Calculated properties

1. polycrystalline CsCl-type RhAl line with an insulating liner 1 nm thick, depth-to-width ratio 2, at 295 K, specularity p = 0, grain length equal to conductor width: r2SCAN + a Boltzmann-Landauer line model (remark: not checked against measurements; some of the line model's inputs missed their lab checks; the grain boundaries' resistance may not be converged) interconnect line resistance per unit length, trench width 8 nm 10500 Ω/μm, interconnect line resistance per unit length, trench width 10 nm 4760 Ω/μm, interconnect line resistance per unit length, trench width 15 nm 1240 Ω/μm, interconnect line resistance per unit length, trench width 20 nm 500 Ω/μm, interconnect line resistance per unit length, trench width 50 nm 33.5 Ω/μm, interconnect line resistance per unit length, trench width 12 nm 2570 Ω/μm
2. an O vacancy with added N near the interface of amorphous Al2O3 on amorphous InGaZn4O7, 0.2 Å into the amorphous Al2O3 from interface 1: HSE06 (remark: one site in one model; a nearby site is lower; a lower state of another sort isn't counted; a lower structure may be missing; not checked against measurements) E$_{b}$(N) at E$_{F}$ = E$_{C}$ of a-InGaZn$_{4}$O$_{7}$ (vs. free N atom, E$_{b}$ > 0 means bound) 5.89 eV
3. decomposition of surface-bound SiCl$_{3}$CH$_{3}$ to surface-bound CH$_{3}$ and SiCl$_{3}$ on silicon-terminated TaSi$_{2}$(10$\bar{1}$2): RPBE//rev-vdW-DF2 (remark: the reactant is unbound in this method, so this means little) intrinsic activation energy of the surface step, from the adsorbed reactant 1.95 eV
4. the second transition state in the aqueous cleavage of the Si-N bond of SiF3-NH2 (a cluster model of silicon nitride) by water, 3 further explicit waters, in pure water, associative path; at this point: H transfer: ωB97M-V/SMD//B3LYP-D4 Wiberg bond order (WBO) of the silicon–nitrogen bond to the leaving group 0.76, IAO charge on the central Si atom 1.98 e, leaving-nitrogen IAO charge -1.03 e
5. monoclinic HfO$_{2}$ in P2$_{1}$/c, interstitial F atom (F$_{\mathrm{i}}$): r²SCAN Bader charge on F for defect charge state q = -1 -0.80 e
6. interstitial H near the a-Al$_{2}$O$_{3}$/a-InGaZnO$_{4}$ interface, host a-InGaZnO$_{4}$, depth from interface 1: 4.5 Å, bonded neighbors: 1 O at q = +1, 1 Ga at q = -1: HISS (remark: one site in one model; one charge is only metastable; the glass itself may hold the carrier; its depth differs with its charge; the same calculation in HSE06 missed its lab check) (+1/-1) charge transition level above the VBM of amorphous InGaZnO$_{4}$ 3.74 eV
7. AlCl3 on GaN(0001) carrying Cl at a 3:4 ratio to the top Ga atoms, coverage 0.95 per nm², intact: r2SCAN+rVV10 (remark: the slab has an unscreened polarization field) adsorbate charge state from Bader charge analysis (net charge, electron gain negative) 0.01 e, change in vacuum level on adsorption 0.87 eV
8. Hf(0001): GGA-PBEsol d-band center of surface-layer Hf relative to the Fermi level 1.63 eV
9. cerium-doped HfO$_{2}$ in the polar Pca2_1 phase, Ce on 9.38% of cation sites, stress-free boundary conditions, one quasirandom Hf$_{29}$Ce$_{3}$O$_{64}$ simulation cell, whole-cell polarization switching that swaps polar and spacer layers: r²SCAN (remark: not checked against measurements; another path to the same state is lower) ΔE$_{sw}$ (switching barrier) 52.8 meV per formula unit
10. In6 cluster adsorbed on clean alpha-Al$_{2}$O$_{3}$(0001), no reaction with the surface: rev-vdW-DF2 (remark: the same calculation in r2SCAN+rVV10 missed its lab check; the flat form isn't level) energy of the heaped or upright form less the flat-lying form 0.17 eV
11. cubic Laves phase Pt$_{2}$Na, at the r2SCAN equilibrium geometry: PBEsol + Boltzmann transport with a constant mean free path (remark: not checked against measurements) three-axis average of the transverse orbital MR at a field-mean free path product of 100 T nm 1.5 %, three-axis average of the transverse orbital MR at a field-mean free path product of 1000 T nm 37 %, longitudinal orbital MR ratio [ρ(B) − ρ(0)]/ρ(0) at Bℓ = 100 T nm, three-axis mean 0.65 %, longitudinal orbital MR ratio [ρ(B) − ρ(0)]/ρ(0) at Bℓ = 1000 T nm, three-axis mean 13 %
12. SiC in P6$_{3}$mc, primary Si recoil, 4H stacking, struck atom on one of the non-equivalent sites with 4 C first neighbours, 0 K cell of 192 atoms, knock-on direction [0 1 -1 0.21], tilted 68° from the vector to a bonded neighbour, Si atom 2.6 Å ahead along the recoil line and 1.7 Å off it, individual trajectory with 24.8 eV initial kinetic energy: PBEsol on r2SCAN geometries (remark: not checked against measurements) maximum potential energy along the trajectory relative to the perfect crystal 20.30 eV
13. gas-phase reaction InF3(OMe2) → InF3 + Me2O: a collision-limit estimate on ωB97M-V//PBE0-D3(BJ) (remark: not checked against measurements) log10 of an upper bound on the high-pressure rate constant in s⁻¹ at 200 °C 4.6, log10 of an upper bound on the high-pressure rate constant in s⁻¹ at 300 °C 6.8, log10 of an upper bound on the high-pressure rate constant in s⁻¹ at 400 °C 8.3
14. bare Ru(0001), reaction Hf(NO3)4 → HfN4O12* (with its ring open) at a full inhibitor layer of acetic acid (bound by AcOH → C2H3O2* + ½ H2; 7.6 per nm²), less one molecule per cell,, 1.57 nm² cell, gas at 10 Pa: transition-state theory on optB88-vdW//r2SCAN+rVV10 (remark: not checked against measurements; from a constrained structure, not a true saddle; the adsorbed precursor is ionized, so this holds only at about one per cell; the top may be a constrained point on the way into the layer; with estimated vibrations) log10 of the net rate per site in s⁻¹ at 150 °C, for this reaction in the absence of competing ones 2.5, log10 of the net rate per site in s⁻¹ at 250 °C, for this reaction in the absence of competing ones 1.7, log10 of the net rate per site in s⁻¹ at 350 °C, for this reaction in the absence of competing ones 1.2
15. gas-phase dissociative ionization e⁻ + Ti(NMe2)2(OH) → Ti(NMe2)(OH)⁺ + NMe2 + 2 e⁻: r2SCAN-D4//ωB97X-D3(BJ) (remark: not checked against measurements) thermochemical threshold at 0 K 9.60 eV
16. monoclinic ZrO2 in P21/c, vacancy of O, charge -1, spin 1/2, on the O site with 4 Zr at a mean 2.21 Å, about C1 symmetry, nucleus: Zr with 6 O at 2.07 to 2.26 Å, 3.43 Å from the atom with the most spin: HSE06 (remark: hardly checked against measurements for such a metal; much of the isotropic part may be the PAW potential's error; the isotropic part is numerically unsure by about 3 MHz; the orbital term is left out, and may be large; the isotropic part lacks core polarization) ⁹¹Zr hyperfine interaction tensor eigenvalue closest to zero -11.6 MHz, zirconium-91 principal hyperfine coupling (intermediate in magnitude) -14.5 MHz, zirconium-91 principal hyperfine coupling (largest in magnitude) -26.9 MHz